DFT results

[r²SCAN+U+rVV10] Cs3CoCl5 (I4/mcm), (110) surface, ending in Cs2Cl2 over Cs, from the bulk band edges: CBM depth below vacuum = 2.71 eV
[HSE06] (01-12) MgMn(CO3)2 surface (No. 148), a half-occupied layer of C2O2 termination above 2 O, from the bulk band edges: CBM depth below vacuum = 2.30 eV
[HSE06] (0001) trigonal cesium bismuth bromide surface, CsBr3 termination above Bi, from the bulk band edges: CBM depth below vacuum = 3.38 eV
[r2SCAN] (010) silver selenate surface (No. 70), 2 O termination above Ag, from the bulk band edges: CBM depth below vacuum = 5.65 eV
[r2SCAN] Cu2BeSiS4 (I-42m), (102) surface, ending in Cu2BeSiS4 over Cu2BeSiS4, from the bulk band edges: CBM depth below vacuum = 3.61 eV
[HSE06] (001) chalcopyrite MgSnAs2 surface, a half-occupied layer of As termination above MgSn, from the bulk band edges: CBM depth below vacuum = 4.24 eV
[r²SCAN+U] barium manganese uranium oxide Ba2MnUO6 (No. 225), (210) surface plane, O (out of MnUO4) termination above Ba2O (out of Ba2O2) and MnUO4, from the bulk band edges: CBM depth below vacuum = 2.55 eV
[r2SCAN] (110) intermetallic TaNiGa surface (No. 216), a half-occupied layer of TaNiGa termination above TaNiGa, from the bulk band edges: CBM depth below vacuum = 4.02 eV
[r2SCAN] (112) intermetallic Zr2Pt2GaBi surface (No. 122), Zr termination above Zr and Pt, from the bulk band edges: CBM depth below vacuum = 2.43 eV
[HSE06] (10-10) La3AuSiS7 surface (No. 173), a half-occupied layer of Au termination above S, from the bulk band edges: CBM depth below vacuum = 3.20 eV
[r2SCAN] (001) silver thioarsenate surface (No. 121), a half-occupied layer of Ag termination above 2 S, from the bulk band edges: CBM depth below vacuum = 4.66 eV
[HSE06] (001) MgCoP4O12 surface (No. 15), O termination above O and O, from the bulk band edges: CBM depth below vacuum = 4.24 eV